DFT results

Formula & Case & Functional & Remark & Isotropic part of the zinc-67 hyperfine coupling [MHz] & Axial hyperfine parameter b(⁶⁷Zn) (where A∥ = a + 2b) [MHz] \\
\hline
wurtzite zinc oxide & substitutional Mn impurity at the Zn site, charge +2, spin 3/2, about Cs symmetry, nucleus: Zn with 4 O at 1.93 to 2.04 Å, 3.33 Å from the atom with the most spin, mean of 2 alike & DFT-HSE06 & the isotropic part lacks core polarization & 2.24 & 0.33 \\